Calculated properties

Within DFT-r2SCAN, Co3FeO4 (space group I222) (element: Fe) is found to have a range of the isomer shifts of ⁵⁷Fe's sites of 0.00 mm/s and a quadrupole splitting of ⁵⁷Fe of 2.53 mm/s.
Within DFT-r2SCAN, CsFeO₂ (space group P6₃mc) (element: Fe) is found to have a range of the isomer shifts of ⁵⁷Fe's sites of 0.02 mm/s and a quadrupole splitting of ⁵⁷Fe of 0.37 mm/s.
Within DFT-r2SCAN, MnFe₂SiN₄ (space group P222₁) (element: Fe) is found to have a range of the isomer shifts of ⁵⁷Fe's sites of 0.02 mm/s and a quadrupole splitting of ⁵⁷Fe of 1.57 mm/s.